Calculated properties

(001) CaCu₂In surface in Pmma, orthorhombic, 7.2 Å thick by HISS => calculated band gap Eg 0.00 eV
MoVSe₄ in Pm, monoclinic, ultrathin sheet, 2 ML by r2SCAN+D3(BJ) => calculated band gap Eg 0.00 eV
ordered In₀.₄Al₀.₄Ga₀.₂P₀.₈As₀.₂ in Imm2, orthorhombic by HSE06 => calculated band gap Eg 2.03 eV
Nb4CrSi3 in I4/mcm, (101) surface, 10.9 Å film by HISS => calculated band gap Eg 0.00 eV
clinopyroxene NaFeGe₂O₆ by LDA (remark: not the ground state) => calculated band gap Eg 0.92 eV
(100) TiNi₃Al₄ surface in I4/mmm, tetragonal, 7.7 Å thick by HSE06 => calculated band gap Eg 0.00 eV
(001) HfIn₂ surface in I4₁/amd, tetragonal, 20.1 Å thick by MS-B86bl => calculated band gap Eg 0.00 eV
Hf5WCu2 in Fmmm by BEEF-vdW => calculated band gap Eg 0.00 eV